Simulation summary

Compound & Symmetry & Case & Functional & Remark & Result \\
\hline
NiSi$_{2}$ (nickel disilicide) & Fm$\bar{3}$m & interstitial Co & RPBE + defect scattering theory & not checked against measurements; the real crystal may never be dilute in its defects & residual resistivity per atomic percent in the dilute limit 14.9 μΩ cm per at.% \\
RhSi & Pnma & W on Si's site & PBEsol + defect scattering theory & not checked against measurements; only the initial slope, as a whole at.% may add far less; may not be converged with the cell's size & direction-averaged residual resistivity per atomic percent in the dilute limit 153 μΩ cm per at.% \\
Ru & P63/mmc & Os on Ru's site & PBEsol + defect scattering theory & spin-orbit coupling would change it & direction-averaged residual resistivity per atomic percent in the dilute limit 0.109 μΩ cm per at.% \\
CuAl & C2/m & W on Al's site, the 4i Al site whose nearest neighbor is Cu at 2.43 Å, cell with β = 125° & r2SCAN + defect scattering theory & not checked against measurements & direction-averaged residual resistivity per atomic percent in the dilute limit 41.8 μΩ cm per at.%; specific residual resistivity along the a axis (dilute limit) 53.1 μΩ cm per at.%; b-axis residual resistivity per atomic percent in the dilute limit 32.8 μΩ cm per at.%; out-of-plane (c-axis) residual resistivity per at.%, dilute limit 37.7 μΩ cm per at.% \\